First-principles data

orthorhombic C1 N3 V1 W3 (Amm2); r²SCAN; volumetric mass density 13.83 g cm⁻³; mean nearest-neighbour (NN) spacing 2.150 Å; unit cell dimension a 2.798 Å; unit cell dimension b 5.701 Å; c 9.880 Å; average of the 6 shortest interatomic distances from the V site 2.142 Å
orthorhombic In1 Ti3 (Pmmn); r²SCAN; volumetric mass density 5.954 g cm⁻³; mean nearest-neighbour (NN) spacing 2.835 Å; unit cell dimension a 4.785 Å; unit cell dimension b 5.708 Å; c 5.277 Å; shortest In nearest-neighbor distance 2.854 Å